Calculated properties

Task: estimate the rMGGAC result for MnMgC2O6 (R-3).
Answer: calculated E$_{g}$ 3.33 eV

Task: estimate the r2SCAN+rVV10 result for Ta$_{2}$MoVS$_{8}$ (Pmm2).
Answer: net magnetic moment μ 0.17 Bohr magnetons per atom

Q: What does HSE06+D3(BJ) give for As4Se3 (Pnma)?
A: The lowest Γ-point phonon frequency excluding acoustic modes (imaginary reported as negative) is 24.79 cm-1.

Q: What does HSE06 give for WPt$_{3}$Zn$_{2}$ (P4/mmm)?
A: The mean atomic volume is 14.6 Å³ per atom.

Task: estimate the LDA result for Cu$_{4}$As (I4/m).
Answer: mean atomic volume 12.0 Å³ per atom

Q: What does GGA-PBEsol give for Cs2NaInCl4 (P2/m) (remark: without LO-TO splitting)?
A: The maximum zone-center phonon frequency (no LO-TO splitting) is 160 cm-1.

Task: estimate the HISS result for MnFeGa$_{2}$ (P4/mmm) (remark: doubtful: it relaxed to a cell whose proportions differ from the given one's by over 8%).
Answer: mean atomic volume 14.7 Å³ per atom

Q: What does HSE06 give for Zr$_{3}$NbO$_{8}$ (P$\bar{4}$3m)?
A: The mean density of states in a window of roughly ±0.4 eV centred on E$_{F}$ is 0.371 states/eV per atom.

Q: What does GGA-PBEsol give for K2NaInI4 (P2/m) (+1.5% uniaxial strain along [010], other dimensions held)?
A: The static dielectric constant κ is 9.3.

Task: estimate the r²SCAN result for ordered Sn$_{1.5}$Ge$_{1.5}$Pb (R3m) (remark: without LO-TO splitting).
Answer: maximum zone-center phonon frequency (no LO-TO splitting) 239 cm-1

Task: estimate the r²SCAN result for Cs$_{2}$MoO$_{2}$S$_{2}$ (C2/c) (-2.4% biaxial strain parallel to (001)).
Answer: distance from Cs to its farthest first-shell neighbor 3.069 angstrom and lattice strain perpendicular to the (001) planes 1.653 %

Q: What does PBEsol+D3(BJ)+SOC give for KGaPH (P3m1)?
A: The m$_{e}$* is 0.15 m_0.

Q: What does GGA-PBEsol give for Fe$_{3}$CoMn$_{2}$ (P4/mmm) (at 10 GPa) (remark: doubtful)?
A: The cell length a is 2.407 angstrom, the lattice parameter c is 10.28 angstrom, the ρ is 9.375 g/cm³, the mean distance to the closest neighbouring atom is 2.407 angstrom, the shortest Fe–neighbor distance in the first coordination shell is 2.407 angstrom and the distance from Fe to its farthest first-shell neighbor is 2.422 angstrom.

Q: What does GGA-PBEsol give for Li$_{2}$AgAsS$_{4}$ (I$\bar{4}$2m)?
A: The harmonic average of the effective mass of holes over crystal directions is 1.337 m_0, the G$_{Hill}$ is 13.67 GPa, the polycrystalline Young's modulus (Hill) is 36.95 GPa, the elastic stiffness coefficient c$_{11}$ is 58.66 GPa and the elastic stiffness coefficient c$_{12}$ is 42.13 GPa.

Task: estimate the r²SCAN result for Rh$_{2}$CuGe (Fm$\bar{3}$m) (remark: without LO-TO splitting).
Answer: maximum zone-center phonon frequency (no LO-TO splitting) 228 cm-1

Q: What does HSE06 give for Ca$_{3}$MgC$_{4}$N$_{8}$ (R$\bar{3}$m)?
A: The calculated E$_{g}$ is 4.83 eV.

Q: What does HISS+SOC give for LaCu$_{2}$InO$_{4}$ (P$\bar{3}$m1) (-3% biaxial strain parallel to (0001))?
A: The lowest Γ-point phonon frequency excluding acoustic modes (imaginary reported as negative) is 33.82 cm-1.

Q: What does vdW-DF2 give for Co$_{2}$AlGe$_{2}$ (P$\bar{3}$m1) (biaxially strained by +2% in the (0001) plane, cell otherwise fixed)?
A: The mean density of states in a window of roughly ±0.2 eV centred on E$_{F}$ is 0.419 states/eV per atom, the E$_{strain}$ is 6.938 meV atom⁻¹ and the average of the two in-plane principal stresses (tension taken as positive) is 3.621 GPa.

Q: What does GGA-PBEsol give for orthorhombic Rb₃KH₄Po₄ (Imm2)?
A: The E$_{form}$ is -0.47 eV atom⁻¹.

Q: What does optPBE-vdW give for MnSi2 (P6422)?
A: The E$_{form}$ is -0.14 eV atom⁻¹.

Q: What does r²SCAN give for Ce2Ru2Zn (Immm) (remark: without LO-TO splitting)?
A: The maximum zone-center phonon frequency (no LO-TO splitting) is 225 cm-1.

Task: estimate the GGA-PBEsol result for Yb2AgRu3Si4 (C222).
Answer: mean atomic volume 16.5 Å³ per atom

Task: estimate the r²SCAN result for TiNb$_{2}$RuN$_{4}$ (P$\bar{3}$m1) (keeping the TiMo$_{2}$RuN$_{4}$ lattice).
Answer: mean distance to the closest neighbouring atom 2.146 angstrom and ⟨d⟩ from the Nb site to its 6 NNs 2.177 angstrom

Task: estimate the r²SCAN result for ordered Sn$_{0.375}$Si$_{0.125}$Ge$_{0.5}$ (Pmm2) (at 1.5 GPa).
Answer: mean atomic volume 26.2 Å³ per atom